Computed values

crystal & symmetry & method & E$_{f}$ [eV/atom] \\
\hline
Ba2AgAuAs2 & P-6m2 & SevenNet-0 (machine-learned potential) & -0.90 \\
hexagonal MgRh$_{5}$ & P-62m, no. 189 & TM & -0.07 \\
NaIBr6 & R-3 & PET-MAD-S 1.6+D3(BJ) (machine-learned potential) & -0.64 \\
monoclinic Ga$_{2}$PSb & C2/m, no. 12 & LDA & -0.03 \\